First-principles data

* methylated amorphous SiO2 (a model of SiOCH), with 2.8 Si-CH3 and 1.4 OH per nm², methoxo(methyl)bis(methylcyclopentadienyl)hafnium adsorbed, 1.45 nm² cell, gas at 10 Pa: transition-state theory on rev-vdW-DF2//r2SCAN+rVV10 (remark: not checked against measurements; one patch of a glass that a learned potential made; the slab may have a lower form) log10 of the equilibrium fractional coverage by the intact molecule, ignoring reactions (250 °C) -7.7
* β-Si3N4(0001) with 6.0 OH and 6.0 NH per nm², (dimethylamino)trimethylsilane adsorbed, 1.50 nm² cell, gas at 10 Pa: transition-state theory on r2SCAN+rVV10 (remark: not checked against measurements; the slab has a lower form) log10 of the equilibrium fractional coverage by the intact molecule, ignoring reactions (250 °C) -5.0
* clean (110) facet of W, HfCl4 adsorbed on a full inhibitor layer of hexafluoroacetylacetone (enol) (bound by Hhfac → C5HO2F6* + ½ H2; 2.0 per nm²), 1.48 nm² slab cell, gas phase at 10 Pa: transition-state theory on rev-vdW-DF2//r2SCAN+rVV10 (remark: not checked against measurements; with estimated vibrations) log10 of the equilibrium fractional coverage by the intact molecule, ignoring reactions (250 °C) -10.2
* clean (0001) facet of Ru, (1-ethyl-1,4-cyclohexadiene)(ethylbenzene)ruthenium adsorbed on a full inhibitor layer of butylphosphonic acid (bound by BuPO3H2 → PC4H10O3* + ½ H2; 5.7 per nm²), 1.57 nm² slab cell, gas phase at 10 Pa: transition-state theory on rev-vdW-DF2//r2SCAN+rVV10 (remark: not checked against measurements; crowded by its periodic images; the reference layer relaxed to a lower form; with estimated vibrations) log10 of the equilibrium fractional coverage by the intact molecule, ignoring reactions (250 °C) -9.4
* amine-functionalized monoclinic HfO₂(001) bearing 3.8 bridging NH₂ and 3.8 bridging OH groups per square nanometer, butanethiol adsorbed, 1.06 nm² slab cell, gas phase at 10 Pa: transition-state theory on ωB97M-V//r2SCAN+rVV10 (remark: not checked against measurements; the slab has a lower form) log10 of the equilibrium fractional coverage by the intact molecule, ignoring reactions (250 °C) -5.7
* clean (111) facet of Cu, HfCl4 adsorbed on a full inhibitor layer of butylamine (bound by BuNH2 → C4H10N* + ½ H2; 6.1 per nm²), 1.48 nm² slab cell, gas phase at 10 Pa: transition-state theory on rev-vdW-DF2//r2SCAN+rVV10 (remark: not checked against measurements; with estimated vibrations) log10 of the equilibrium fractional coverage by the intact molecule, ignoring reactions (250 °C) -10.9
* OH-terminated amorphous Al₂O₃ (7.2 OH nm⁻²), Mo(CO)6 adsorbed on a full inhibitor layer of HCOOH (bound by HCOOH + OH* → CHO2* + H2O; 4.5 per nm²), 1.11 nm² slab cell, gas phase at 10 Pa: transition-state theory on rev-vdW-DF2//r2SCAN+rVV10 (remark: not checked against measurements; one patch of a glass that a learned potential made; the slab has a lower form; with estimated vibrations) log10 of the equilibrium fractional coverage by the intact molecule, ignoring reactions (250 °C) -9.3
* bare Mo(110), Mo(CO)6 adsorbed on a full inhibitor layer of trimethoxy(phenyl)silane (bound by SiPh(OMe)3 → SiC9H13O3* + ½ H2; 1.3 per nm²), 1.54 nm² cell, gas at 10 Pa: transition-state theory on r2SCAN+rVV10 (remark: not checked against measurements; with estimated vibrations) log10 of the equilibrium fractional coverage by the intact molecule, ignoring reactions (250 °C) -8.3
* SiC (4H polytype, (0001) surface, one H bound to each top Si), tetrakis(dimethylamido)hafnium adsorbed, 0.98 nm² slab cell, gas phase at 10 Pa: transition-state theory on HSE06-D3(BJ)//r2SCAN+rVV10 (remark: not checked against measurements; on the hexagonally stacked one of this polytype's two terraces) log10 of the equilibrium fractional coverage by the intact molecule, ignoring reactions (250 °C) -8.3
* Si0.5Ge0.5(100)-(2×1), with one H on each dimer atom, SiHCl3 adsorbed, 1.22 nm² cell, gas at 10 Pa: transition-state theory on HSE06-D3(BJ)//r2SCAN+rVV10 (remark: not checked against measurements; one random arrangement of the alloy) log10 of the equilibrium fractional coverage by the intact molecule, ignoring reactions (250 °C) -8.0
* TiN(100) (clean surface), tricarbonyl(trimethylenemethane)ruthenium adsorbed on a full inhibitor layer of 1-hexyne (bound by BuCCH → C6H9* + ½ H2; 5.6 per nm²), less one molecule per cell,, 1.78 nm² slab cell, gas phase at 10 Pa: transition-state theory on rev-vdW-DF2//r2SCAN+rVV10 (remark: not checked against measurements; with estimated vibrations) log10 of the equilibrium fractional coverage by the intact molecule, ignoring reactions (250 °C) -10.0
* hydroxylated monoclinic ZrO2(-111), with 4.5 bridging OH per nm², carrying the product of O-H* + RuO4 → O-RuO3(OH)*, H2 adsorbed, 1.33 nm² slab cell, gas phase at 10 Pa: transition-state theory on HSE06-D3(BJ)//r2SCAN+rVV10 (remark: not checked against measurements) log10 of the equilibrium fractional coverage by the intact molecule, ignoring reactions (250 °C) -8.1
* Cu2O(100) with 5.6 bridging OH per nm² (a model of copper's native oxide), H2O adsorbed on a full inhibitor layer of (dimethylamino)trimethylsilane (bound by SiMe3(NMe2) + H* → SiC3H9* + C2H7N; 2.8 per nm²), 1.43 nm² cell, gas at 10 Pa: transition-state theory on r2SCAN+rVV10 (remark: this method missed its lab check on layers' densities and losses) log10 of the equilibrium fractional coverage by the intact molecule, ignoring reactions (250 °C) -9.7